Simulation summary

Compound & Symmetry & System & Theory & Remark & Result \\
\hline
Y2In intermetallic & P63/mmc, No. 194 & - & DFT-PBE & - & average DOS within approximately ±0.2 eV of the Fermi level 1.335 states/eV per atom \\
Ti2SiGe(100) surface & Pmn21, No. 31 & 5.5 Å thick layer & DFT-PBEsol & - & average DOS within approximately ±0.2 eV of the Fermi level 0.623 states/eV per atom \\
TaNb3N4 (tantalum niobium nitride) & Imm2, No. 44 & (100) face, 7.4 Å thick layer & DFT-r2SCAN & - & average DOS within approximately ±0.2 eV of the Fermi level 0.349 states/eV per atom \\
GaAl intermetallic & C2/m, No. 12 & (100) face, 18.9 Å thick layer & DFT-PBEsol & doubtful: the k-mesh, or the interpolation on it, may be too coarse & average DOS within approximately ±0.2 eV of the Fermi level 0.373 states/eV per atom \\
Tl & - & (0001)-cut slab, with a thickness of about 14 Å & DFT-PBE & - & average DOS within approximately ±0.2 eV of the Fermi level 0.532 states/eV per atom \\
NaCl-type ThSb(001) surface & - & 18.9 Å thick layer & DFT (LDA) & - & average DOS within approximately ±0.2 eV of the Fermi level 0.823 states/eV per atom \\
NbWGe2Si2 & C2/m & - & rVV10 & - & average DOS within approximately ±0.2 eV of the Fermi level 0.259 states/eV per atom \\
C14 Laves phase CaLi2(10-10) surface & P63/mmc, No. 194 & 5.3 Å thick layer & vdW-DF-cx & - & average DOS within approximately ±0.2 eV of the Fermi level 0.755 states/eV per atom \\
B1 TiC(110) surface & - & 7.6 Å thick layer & DFT-PBEsol & - & average DOS within approximately ±0.2 eV of the Fermi level 0.427 states/eV per atom \\
Ti3MoN2 (titanium molybdenum nitride) & Imm2, No. 44 & (100) face, 8.3 Å thick layer & DFT-PBEsol & - & average DOS within approximately ±0.2 eV of the Fermi level 0.753 states/eV per atom \\
HfTi3N2 (hafnium titanium nitride) & Amm2, No. 38 & (010) face, 3.5 Å thick layer & rev-vdW-DF2 & - & average DOS within approximately ±0.2 eV of the Fermi level 0.839 states/eV per atom \\
pyrite PdSe2(001) surface & - & 15.8 Å thick layer & DFT (LDA) & - & average DOS within approximately ±0.2 eV of the Fermi level 0.572 states/eV per atom \\
HfWCN(11-20) surface & P3m1, No. 156 & 7.4 Å thick layer & DFT-PBEsol & - & average DOS within approximately ±0.2 eV of the Fermi level 0.540 states/eV per atom \\
RhGe (rhodium germanide) & - & (100)-cut slab, roughly 9 Å in thickness, outermost Ge sites occupied by Sb & WC & - & average DOS within approximately ±0.2 eV of the Fermi level 0.749 states/eV per atom \\
Fe3Sn & P63/mmc & (0001) surface, 8.5 Å film & DFT-PBE & - & average DOS within approximately ±0.2 eV of the Fermi level 0.714 states/eV per atom; spin polarisation in the vicinity of the Fermi level -26.02 %; max. atomic spin moment ms 2.379 Bohr magnetons \\
VRuO4 (vanadium ruthenium oxide) & P21/c, No. 14 & (010) face, 4.7 Å thick layer & DFT-PBE & - & average DOS within approximately ±0.2 eV of the Fermi level 0.687 states/eV per atom \\
ScSe (scandium selenide) & - & (001)-cut slab, roughly 8 Å in thickness, outermost Sc sites occupied by Mn & DFT-PBE & - & average DOS within approximately ±0.2 eV of the Fermi level 0.382 states/eV per atom; spin polarisation in the vicinity of the Fermi level -51.46 %; max. atomic spin moment ms 4.069 Bohr magnetons \\
MoB-type WB & - & - & DFT-PBE & - & average DOS within approximately ±0.2 eV of the Fermi level 0.309 states/eV per atom \\
BaMnAu2 intermetallic & P4/mmm, No. 123 & (110) face, 7.3 Å thick layer & RPBE & - & average DOS within approximately ±0.2 eV of the Fermi level 0.612 states/eV per atom; spin polarisation in the vicinity of the Fermi level -39.47 %; max. atomic spin moment ms 4.033 Bohr magnetons \\
ZrTiS2 & P4mm & - & DFT-PBEsol & - & average DOS within approximately ±0.2 eV of the Fermi level 0.767 states/eV per atom; average Fermi velocity 4.204 10⁵ m/s; G_VRH 56.61 GPa; aggregate Young's modulus Y (VRH) 147.3 GPa; C11 202.6 GPa; C12 130.9 GPa \\
Cu2Al3 intermetallic & P-3m1, No. 164 & (10-10) face, 14.4 Å thick layer & DFT-r2SCAN & doubtful: the k-mesh, or the interpolation on it, may be too coarse & average DOS within approximately ±0.2 eV of the Fermi level 0.303 states/eV per atom \\
AlBN2 & - & (010)-cut slab, approximately 10 Å thick, indexed in the ordered unit cell, with In on the outermost Al sites & DFT-PBE & - & average DOS within approximately ±0.2 eV of the Fermi level 0.224 states/eV per atom \\
NaCl-type HfC & - & - & PW91 & - & average DOS within approximately ±0.2 eV of the Fermi level 0.142 states/eV per atom \\
hcp Mn(0001) surface & P63/mmc, No. 194 & 12.0 Å thick layer & DFT-PBEsol & doubtful & average DOS within approximately ±0.2 eV of the Fermi level 1.102 states/eV per atom \\